Calculated properties

CaMnTe2 (space group C2/m) (-0.75% uniaxial strain along [010]) was studied in PBE, where its maximum first-shell bond length around manganese equals 2.972 Å and its average Poisson strain equals 0.208 %.